Computed values

GGA-PBEsol predicts that Sc5SbSe5(100) (C2/m) (5.8 Å film) has an E_vac − EF of 3.77 eV. WC gives Ir substituting for Co (IrCo) in MgTaRuCo (F-43m) (1 in 8) an average DOS within approximately ±0.4 eV of the Fermi level of 0.308 states/eV per atom. r2SCAN+rVV10 predicts that Mg substituting for Bi (MgBi) in LaCu2BiO2Te2 (P4mm) (1 in 4) has a substitution energy of -2.48 eV. r2SCAN+D3(BJ)-ATM gives a neutral Y monovacancy (VY) in La2YLuO6 (P21/c) (40-atom cell) a total spin magnetic moment of the cell of 2.998 μ_B and a maximum local spin moment of 0.385 μ_B. HSE12 predicts that Ti3Ta3C4Si2 (P-3m1) has an average DOS within approximately ±0.4 eV of the Fermi level of 0.260 states/eV per atom. HSE06 hybrid DFT gives the (101) surface of Nb5Mo4Fe (P4/mmm) (9.3 Å film) (remark: doubtful) an E_vac − EF of 3.48 eV. r2SCAN meta-GGA predicts that Ga substituting for Cd (GaCd) in Cu2CdSiS2Se2 (C2) (1 in 4) (remark: doubtful) has a total spin magnetic moment of the cell of 0.111 μ_B and a maximum local spin moment of 0.026 μ_B. HSE06 hybrid DFT gives Cu substituting for Mn (CuMn) in Sc2MnTiO6 (R3) (1 in 4) (remark: doubtful) a calculated largest energy gap near the Fermi level of 2.542 eV, a calculated energy gap between occupied and unoccupied states of 0.484 eV, a total spin magnetic moment of the cell of 14 μ_B and a maximum local spin moment of 4.503 μ_B. DFT-LDA gives a free-standing 2D crystal of CaBiBS4 (C2/m) (2 layers) an electron affinity of 4.18 eV. HSE06 hybrid DFT gives LaPt2Ge(100) (Pnma) (11.4 Å film) an E_vac − EF of 4.61 eV. r2SCAN+rVV10 gives Zn substituting for Ru (ZnRu) in L21 NbRu2Al (1 in 16) an average DOS within approximately ±0.4 eV of the Fermi level of 0.157 states/eV per atom. r2SCAN+rVV10 gives ordered Rb0.5Na0.5PbAs(11-20) (P3m1) (10.7 Å film) (remark: doubtful: it includes the strain energy of another functional's geometry) a surface formation energy of 0.52 J/m2. r2SCAN meta-GGA predicts that WPt5(100) (Cmmm) (3.9 Å film) has an E_vac − EF of 5.44 eV. GGA-PBEsol predicts that Rh5Cu (C2/m) has a B0 of 269 GPa. r2SCAN+SOC predicts that Au substituting for Ag (AuAg) (site 2 of 3) in Pd3Ag5 (Cmmm) (1 in 20) (remark: doubtful: it includes the strain energy of another functional's geometry) has a substitution energy of -0.19 eV. r2SCAN meta-GGA predicts that a (110)-oriented film of MnNi3Ga (about 8 Å thick (on the ordered crystal's own axes)) (remark: doubtful) has an E_vac − EF of 4.52 eV.